Crystal, Space group, Functional, Static dielectric constant
SrLu2O4, Cmcm, DFT (r2SCAN), 17.5
Ca2RhSbO6, P21/c, DFT (r2SCAN), 13.9